Compound, Space group, Method, a [Å], c [Å]
RbTe, P-62m, DFT-r2SCAN, 10.01, 6.679